Simulation summary

* tetragonal ZnPbO2 (P4mm, tetragonal): HSE06@PBE calculated minimum direct energy gap 3.184 eV